First-principles data

r2SCAN meta-GGA predicts that gadolinium nickelate (GdNiO3) (space group R-3c) has a calculated band gap of 0.00 eV.

DFT (PBEsol) gives wurtzite magnesium telluride (2 GPa) (remark: without LO-TO splitting) a highest zone-center phonon of 277 cm-1.

MACE-MPA-0 (machine-learned potential) predicts that SiGeO4 (space group P1) ((100) in-plane biaxial strain of +0.5%) has an energy relative to the unstrained cell of 0.178 meV/atom and a mean in-plane stress, positive in tension of 0.395 GPa.

r2SCAN meta-GGA predicts that RbLuO2 (space group P63/mmc) (remark: without LO-TO splitting) has a highest zone-center phonon of 500 cm-1.

PET-MAD-S 1.6 (machine-learned potential) predicts that Ti2Rh2Co3Ni (space group Fmmm) has a lowest optical phonon at the zone centre (negative if imaginary) of 88.82 cm⁻¹.

LDA (VWN) predicts that Ti2SSe2Te (space group P3m1) has a density of states within about 0.2 eV of the Fermi level of 0.401 states/eV per atom.

PET-OMat-S (machine-learned potential) predicts that HgCd3Se2Te2 (space group Cmm2) has a shear modulus (Hill average) of 13.74 GPa, a Young's modulus (Hill average) of 36.82 GPa, a Poisson's ratio (Hill average) of 0.340, a longitudinal speed of sound in a polycrystal of 3.088 km/s, a transverse speed of sound in a polycrystal of 1.521 km/s and an elastic Debye temperature of 158.2 K.

DFT (PBEsol) predicts that WMoRu2 (space group I4/mmm) has an elastic constant C13 of 255.4 GPa, an elastic constant C33 of 453.5 GPa, an elastic constant C44 of 166.2 GPa, a Drude plasma energy (mean over directions) of 8.690 eV, a Drude plasma energy (in the basal plane) of 8.974 eV and a Drude plasma energy (along c) of 8.091 eV.